formation of [Ta(C$_2$H$_3$O$_2$)(OH)$_4$(H$_2$O)] and H$_2$O from [TaO(OH)$_3$(H$_2$O)$_2$] and C$_2$H$_4$O$_2$ in aqueous solution, ligand, in any protonation state: acetate / PBE0-D3(BJ)/SMD//B3LYP-D4 with 12 explicit outer waters (remark: not checked against measurements, and ωB97M-V/SMD's mean absolute error on binding constants is 1.8 log units) / log10 of the equilibrium constant at 25 °C 3.0
[Hf(OH)$_6$]²⁻(aq) + C$_2$H$_4$O$_2$(aq) ⇌ [Hf(C$_2$H$_3$O$_2$)(OH)$_5$]²⁻(aq) + H$_2$O, ligand, in any protonation state: acetate / LC-ωPBE-D3(BJ)/SMD//B3LYP-D4 with no outer waters (remark: not checked against measurements, and ωB97M-V/SMD's mean absolute error on binding constants is 8.1 log units) / log10 of the equilibrium constant at 25 °C 5.4
exchange reaction C$_2$H$_5$NO$_2$ + [Sb(OH)$_4$]⁻ ⇌ H$_2$O + [Sb(C$_2$H$_4$NO$_2$)(OH)$_3$]⁻ in aq. solution, ligand, in any protonation state: glycinate / LC-ωPBE-D3(BJ)/SMD//B3LYP-D4 with no outer waters (remark: not checked against measurements, and ωB97M-V/SMD's mean absolute error on binding constants is 8.1 log units) / log10 of the equilibrium constant at 25 °C 4.4
reaction [Hf(C$_2$H$_5$NO$_2$)(OH)$_4$(H$_2$O)] + C$_2$H$_5$NO$_2$ ⇌ [Hf(C$_2$H$_4$NO$_2$)$_2$(OH)$_2$(H$_2$O)] + 2 H$_2$O in aqueous solution, ligand, in any protonation state: glycinate / ωB97M-V/C-PCM//B3LYP-D4 with no outer waters (remark: not checked against measurements, and ωB97M-V/SMD's mean absolute error on binding constants is 8.1 log units) / log10 of the equilibrium constant at 25 °C 9.8
reaction [Ti(OH)$_4$(H$_2$O)$_2$] + C$_9$H$_7$NO ⇌ [Ti(C$_9$H$_6$NO)(OH)$_3$(H$_2$O)] + 2 H$_2$O in aqueous solution, ligand, in any protonation state: 8-hydroxyquinolinate / r²SCAN-D4/SMD//B3LYP-D4 with 12 explicit outer waters (remark: not checked against measurements, and ωB97M-V/SMD's mean absolute error on binding constants is 1.8 log units) / log10 of the equilibrium constant at 25 °C 12.4
reaction [TaO(OH)$_3$(H$_2$O)$_2$] + C$_5$H$_8$O$_2$ ⇌ [Ta(C$_5$H$_7$O$_2$)(OH)$_4$] + 2 H$_2$O in aqueous solution, ligand, in any protonation state: acetylacetonate / r²SCAN-D4/SMD//B3LYP-D4 with 12 explicit outer waters (remark: not checked against measurements, and ωB97M-V/SMD's mean absolute error on binding constants is 1.8 log units) / log10 of the equilibrium constant at 25 °C 7.3
exchange reaction C$_2$H$_2$O$_4$ + [Ge(OH)$_5$]⁻ ⇌ H$_2$O + [Ge(C$_2$O$_4$)(OH)$_3$(H$_2$O)]⁻ in aq. solution, ligand, in any protonation state: oxalate / ωB97M-V/SMD//B3LYP-D4 with no outer waters (remark: not checked against measurements, and ωB97M-V/SMD's mean absolute error on binding constants is 8.1 log units) / log10 of the equilibrium constant at 25 °C 12.6 / standard Gibbs energy of reaction at 25 °C -72.1 kJ/mol
aqueous equilibrium [TaO(OH)3(H2O)2] + HSO3⁻ + H⁺ ⇌ [Ta(SO3)(OH)3(H2O)] + 2 H2O, ligand, in any protonation state: sulfite / r²SCAN-D4/SMD//B3LYP-D4 with no outer waters and a literature proton hydration energy (remark: not checked against measurements, and ωB97M-V/SMD's mean absolute error on binding constants is 8.1 log units) / log10 of the equilibrium constant at 25 °C 8.9
aqueous equilibrium [MoO3(OH)]⁻ + H3PO4 + H2O ⇌ [MoO2(HPO4)(OH)(H2O)2]⁻, ligand, in any protonation state: phosphate / ωB97M-V/C-PCM//B3LYP-D4 with no outer waters (remark: not checked against measurements, and ωB97M-V/SMD's mean absolute error on binding constants is 8.1 log units) / log10 of the equilibrium constant at 25 °C 2.8
formation of [ReO$_2$(O$_2$)(OH)(H$_2$O)] and H$_2$O from [ReO$_3$(OH)(H$_2$O)] and H$_2$O$_2$ in aqueous solution, ligand, in any protonation state: peroxide / ωB97M-V/SMD//B3LYP-D4 with 12 explicit outer waters plus a DLPNO-CCSD(T) correction found without them (remark: not checked against measurements, and ωB97M-V/SMD's mean absolute error on binding constants is 1.8 log units; a species may have a lower form; a species often fell apart among outer waters) / log10 of the equilibrium constant at 25 °C -1.5
complex formation equilibrium NH$_3$ + [Zr(OH)$_2$(H$_2$O)$_6$]²⁺ ⇌ [Zr(NH$_3$)(OH)$_2$(H$_2$O)$_5$]²⁺ + H$_2$O in aqueous medium / PBE0-D3(BJ)/SMD//B3LYP-D4 with 12 explicit outer waters (remark: not checked against measurements, and ωB97M-V/SMD's mean absolute error on binding constants is 1.8 log units) / log10 of the equilibrium constant at 25 °C 0.7
aqueous equilibrium [Ge(OH)5]⁻ + C6H6O2 ⇌ [Ge(C6H4O2)(OH)3]⁻ + 2 H2O, ligand, in any protonation state: catecholate / ωB97M-V/SMD//B3LYP-D4 with 12 explicit outer waters plus a DLPNO-CCSD(T) correction found without them (remark: not checked against measurements, and ωB97M-V/SMD's mean absolute error on binding constants is 1.8 log units) / log10 of the equilibrium constant at 25 °C 7.0
aqueous-phase conversion of [HfCl$_3$(OH)(H$_2$O)$_2$] to [HfCl$_4$(H$_2$O)$_2$] with uptake of Cl⁻ and H⁺ and release of H$_2$O / r²SCAN-D4/SMD//B3LYP-D4 with 12 explicit outer waters (remark: not checked against measurements, and ωB97M-V/SMD's mean absolute error on binding constants is 1.8 log units) / log10 of the equilibrium constant at 25 °C -3.7
aqueous equilibrium [Ge(OH)5]⁻ + H3PO4 ⇌ [Ge(HPO4)(OH)3]⁻ + 2 H2O, ligand, in any protonation state: phosphate / PBE0-D3(BJ)/SMD//B3LYP-D4 with no outer waters (remark: not checked against measurements, and ωB97M-V/SMD's mean absolute error on binding constants is 8.1 log units) / log10 of the equilibrium constant at 25 °C 11.9
formation of [RuF(OH)$_3$(H$_2$O)$_2$] and H$_2$O from [Ru(OH)$_4$(H$_2$O)$_2$] and HF in aqueous solution / ωB97M-V/C-PCM//B3LYP-D4 with no outer waters (remark: not checked against measurements, and ωB97M-V/SMD's mean absolute error on binding constants is 8.1 log units) / log10 of the equilibrium constant at 25 °C 7.4
formation of [Hf(C$_4$H$_4$O$_6$)(H$_2$O)$_6$]²⁺ from [Hf(OH)$_2$(H$_2$O)$_6$]²⁺ and C$_4$H$_6$O$_6$ with release of 2 H$_2$O in aqueous solution, ligand, in any protonation state: L-tartrate / PBE0-D3(BJ)/SMD//B3LYP-D4 with 12 explicit outer waters (remark: not checked against measurements, and ωB97M-V/SMD's mean absolute error on binding constants is 1.8 log units) / log10 of the equilibrium constant at 25 °C 9.5